Computed values

| Formula | System | Method | Remark | Change on doping in the vacuum-level step (polarization's positive face minus polarization's negative face) [eV] |
|---|---|---|---|---|
| unsupported 6-cation-layer (001) slab cleaved from ferroelectric o-Hf0.5Zr0.5O2 (Pca21) | polar c axis, alternate Hf and Zr layers, 1 × 2 in-plane cell, OH⁻/H⁺ passivation (2 of each, OH⁻ on the positive face, H⁺ on the negative face), 1 Zn-for-Hf substitution and 1 O vacancy per 53 Å² cell, dopants in the middle of the film | LDA on r²SCAN+rVV10 geometries | not checked against measurements; the doped film is only metastable; includes a rearrangement of a face; sensitive to the arrangement of H; its sign can depend on which middle layer the dopants took | -0.36 |